Computed values

DFT-PBE run on orthorhombic Cu3Zn intermetallic [Pmmm] (remark: doubtful) finished: mean Fermi velocity = 9.523 10⁵ m/s
DFT (LDA) run on FePtNi2 [Pmmm] finished: mean Fermi velocity = 2.506 10⁵ m/s, spin polarisation near the Fermi level = -40.51 %, shear modulus (Hill average) = 92.39 GPa, Young's modulus (Hill average) = 246.6 GPa, largest spin moment on one atom = 2.645 μB, Poisson's ratio (Hill average) = 0.335
DFT-PBEsol run on L10 NiCu [P4/mmm] finished: mean Fermi velocity = 2.857 10⁵ m/s
DFT-PBEsol run on CsCl-type HfCo (remark: not the ground state) finished: mean Fermi velocity = 3.639 10⁵ m/s